DFT results

1. Fe2Co3Ge (#164), -2% uniaxial strain along [0001]: DFT (r2SCAN) magnetization M 1.82 Bohr magnetons per atom
2. Sc6Cr2InS3 (#12): DFT (r2SCAN) (remark: not the ground state) magnetization M 0.67 Bohr magnetons per atom
3. RuCuIr2 (#225): DFT (LDA) magnetization M 0.14 Bohr magnetons per atom
4. Mn2Ge (#194), -0.5% biaxial strain in the (0001) plane: WC magnetization M 1.74 Bohr magnetons per atom
5. MnSiO3 (#148), -0.8% biaxial strain in the (0001) plane: HISS magnetization M 0.00 Bohr magnetons per atom
6. ZrV2S5Se (#8): DFT (r2SCAN) magnetization M 0.24 Bohr magnetons per atom
7. MnCoPtNi (Pmmm), -1.5% biaxial strain in the (001) plane: DFT (LDA) magnetization M 1.19 Bohr magnetons per atom
8. KRbCrH5 (#47): DFT (PBEsol) (remark: not the ground state) magnetization M 0.38 Bohr magnetons per atom